Simulation summary

Formula  Symmetry  Case  Method  Remark  Result
4H-silicon carbide  -  silver in an interstitial position (Ag_i)  r²SCAN with HSE06 band edges  a lower state may be missing  highest stable charge 2 e; lowest stable charge 0.00 e
YAG (YAG)  -  arsenic atom occupying an yttrium lattice site (As_Y)  DD-RSH-CAM  a further charge may be stable  highest stable charge 2 e; lowest stable charge 0.00 e
zinc-blende boron arsenide  -  nitrogen in an interstitial position (N_i)  r²SCAN with HSE06 band edges  a lower state may be missing  highest stable charge 1 e; lowest stable charge -1 e
Si2ON2  Cmc21  interstitial P  HSE06 hybrid DFT  a lower state may be missing; a further charge may be stable; this method missed its lab check  highest stable charge 3 e; lowest stable charge -3 e
monoclinic hafnium oxide  No. 14  palladium atom occupying a hafnium lattice site (Pd_Hf)  r²SCAN with HSE06 band edges  a further charge may be stable  highest stable charge 0.00 e; lowest stable charge -4 e
bixbyite In2O3  Ia-3  H on O's site  HSE06 hybrid DFT  a further charge may be stable; this method missed its lab check  highest stable charge 1 e; lowest stable charge 0.00 e
monoclinic gallium oxide  -  carbon atom occupying an oxygen lattice site (C_O), 4i site, CN = 3 (Ga), mean d = 1.87 Å  DD-RSH-CAM  a further charge may be stable  highest stable charge 4 e; lowest stable charge -1 e
B3 aluminum arsenide  -  antimony atom occupying an aluminum lattice site (Sb_Al)  DD-RSH-CAM  -  highest stable charge 2 e; lowest stable charge 0.00 e
Al3GaP4  No. 215  bismuth atom occupying a phosphorus lattice site (Bi_P), chemically ordered alloy  DD-RSH-CAM  -  highest stable charge 1 e; lowest stable charge 0.00 e
cubic Y2O3  Ia-3  interstitial Pt  HSE06 hybrid DFT  a further charge may be stable; a lower state may be missing; this method missed its lab check  highest stable charge 4 e
ZnInGaO4 (indium gallium zinc oxide)  No. 160  tungsten atom occupying a gallium lattice site (W_Ga)  r²SCAN with HSE06 band edges  a further charge may be stable  highest stable charge 3 e; lowest stable charge 1 e
tungstenite (tungsten disulfide)  No. 194  copper in an interstitial position (Cu_i)  HSE06 hybrid DFT  a lower state may be missing; this method missed its lab check  highest stable charge 1 e; lowest stable charge 0.00 e
α-alumina  No. 167  silicon in an interstitial position (Si_i)  HSE06 hybrid DFT  a lower state may be missing; this method missed its lab check  highest stable charge 4 e; lowest stable charge -4 e
tetragonal perovskite lead titanate  -  niobium atom occupying a titanium lattice site (Nb_Ti)  r²SCAN with HSE06 band edges  a further charge may be stable; this method missed its lab check  highest stable charge 1 e; lowest stable charge 0.00 e
monoclinic arsenic telluride  -  carbon atom occupying an arsenic lattice site (C_As), 4i site, CN = 3 (Te), mean d = 2.67 Å  r²SCAN+rVV10 with HSE06 band edges  a lower state may be missing; this method missed its lab check  highest stable charge 1 e
wurtzite aluminum nitride  -  selenium atom occupying a nitrogen lattice site (Se_N)  r²SCAN with HSE06 band edges  a further charge may be stable; this method missed its lab check  highest stable charge 1 e; lowest stable charge 0.00 e